Task: estimate the rev-vdW-DF2 result for C₂H₂ dissociation (C₂H₂* → 2 CH*) on the Si termination of IrSi(011) (b < a < c setting) (remark: not checked against measurements).
Answer: reaction energy (each species adsorbed separately) 1.41 eV

Task: estimate the RPBE//rev-vdW-DF2 result for the reaction cyclo[C(CF3)CHC(CF3)OSiO]* → SiOC(CF3)(CHC(CF3)(O))* on Rh(111) (remark: not checked against measurements).
Answer: reaction energy (each species adsorbed separately) 0.41 eV

Q: What does RPBE//rev-vdW-DF2 give for Co–ring bond cleavage in Co(cyclo[CCHCHCHCH])(CO)₂* on Co(0001) to give adsorbed Co(CO)₂ and adsorbed cyclo[CCHCHCHCH] (remark: this method puts whole depositions too far uphill)?
A: The reaction energy (each species adsorbed separately) is 0.43 eV.

Task: estimate the rev-vdW-DF2 result for the reaction Mo(NH3)Br4* → Mo(NH3)Br3* + Br* on Mo/N-terminated β-Mo2N(001) (remark: this method puts whole depositions too far uphill).
Answer: reaction energy (each species adsorbed separately) -0.02 eV

Task: estimate the RPBE//rev-vdW-DF2 result for the reaction MoCp(CO)2(NO)* + O* → Mo(cyclo[CCHCHCHCH])(CO)2(NO)* + OH* on Mo(111) (remark: this method puts whole depositions too far uphill).
Answer: reaction energy (each species adsorbed separately) 0.68 eV

Task: estimate the optB88-vdW//rev-vdW-DF2 result for COOH(a) → CO₂(a) + H(a) on the Si-terminated (101̄2) face of NbSi₂ (remark: not checked against measurements; the surface itself rearranges).
Answer: reaction energy (each species adsorbed separately) -0.36 eV

Task: estimate the rev-vdW-DF2 result for the formation of AlI₂* and N(CH₃)₂* from Al(N(CH₃)₂)I2* on the Al₃Ti(110) surface terminated by aluminum (remark: this method puts whole depositions too far uphill).
Answer: reaction energy (each species adsorbed separately) 0.19 eV

Task: estimate the rev-vdW-DF2 result for the reaction H2* → 2 H* on Si-terminated CoSi2(111) precovered with 2.0 Co(Cp) per nm² (slab cell with a surface area of 1.49 nm²) (remark: not checked against measurements).
Answer: reaction energy (each species adsorbed separately) -0.36 eV

Task: estimate the rev-vdW-DF2//r2SCAN+rVV10 result for the etch step (*Ge)(*GeF)(*Si)SiF + F(g) → (*Ge)(*Si)SiF2 + *GeF• (F• breaking the Si-Ge dimer bond, from the Si side) on Si₀.₅Ge₀.₅(100)(2×1) with one F per dimer atom (Si site with initial d(Si–F) = 1.59 Å, d(Si–Si) = 2.36 Å, d(Si–Ge) = 2.39, 2.47 Å, 1.22 nm² supercell) (remark: not checked against measurements; one random arrangement of the alloy).
Answer: reaction energy (from the separated reactants to the product) -4.70 eV

Task: estimate the r2SCAN+rVV10//rev-vdW-DF2 result for the surface reaction CH₃CH_ads → CH₃C_ads + H_ads on single-crystal Ir(211) (remark: not checked against measurements).
Answer: reaction energy (each species adsorbed separately) -0.68 eV

Q: What does optB88-vdW//r2SCAN+rVV10 give for the reaction Ru(tmm)(CO)3 → Ru(tmm)(CO)2* + CO* (Ru(tmm)(CO)3 = tricarbonyl(trimethylenemethane)ruthenium) at a full inhibitor layer of pyridine (bound by pyridine → C5H4N* + H*; 3.8 per nm²), less one molecule per cell, on bare C54-TiSi2(001) (1.57 nm² cell) (remark: not checked against measurements; the slab has a lower form)?
A: The reaction energy (from the separated reactants to the adsorbed products) is -0.13 eV.

Task: estimate the r2SCAN+rVV10//rev-vdW-DF2 result for the reaction Ru(CH3NC(CH3)NCH2)(Me-amd)(CO)2* → Ru(Me-amd)(CO)2* + CH3NC(CH3)NCH2* on Ru(0001) (Me-amd: N,N'-dimethylacetamidinate) (remark: this method puts whole depositions too far uphill).
Answer: reaction energy (each species adsorbed separately) -0.55 eV

Task: estimate the rev-vdW-DF2//r2SCAN+rVV10 result for the etch step H(g) → H (on the site's neighbour Si), with none of the surface's bonds parted (the first reaction of H• near the Si-Si back bond of (*O)(*Si)(*SiH)SiH; O inserted in one of its back bonds) on Si(100)-(2×1):H with one H per dimer atom (A_cell = 1.18 nm²) (remark: not checked against measurements).
Answer: reaction energy (from the separated reactants to the product) -1.06 eV

Q: What does rev-vdW-DF2//r2SCAN+rVV10 give for the reaction O-H* + HfCl4 → O-HfCl3* + HCl at a full inhibitor layer of 3-hexyne (bound by hexyne + H* → C6H11*; 2.7 per nm²) on amorphous MoO3 with 4.1 OH per nm² (a model of molybdenum's native oxide) (1.46 nm² cell) (remark: not checked against measurements; one patch of a glass that a learned potential made)?
A: The reaction energy (from the separated reactants to the separated products) is 0.62 eV.

Q: What does r2SCAN+rVV10//rev-vdW-DF2 give for the reaction CH3NCH2* → CH3NCH* + H* on Al-terminated γ-TiAl(110) (remark: not checked against measurements; the slab's lower magnetic state isn't used)?
A: The reaction energy (each species adsorbed separately) is -0.45 eV.

Task: estimate the rev-vdW-DF2 result for the loss of one CH₃CH(CH₂)CH₃ ligand from Ta(CH₃CH(CH₂)CH₃)F₄* to form TaF₄* and CH₃CH(CH₂)CH₃* on aluminum-terminated Al₃Ta(110) (remark: this method puts whole depositions too far uphill).
Answer: reaction energy (each species adsorbed separately) -0.17 eV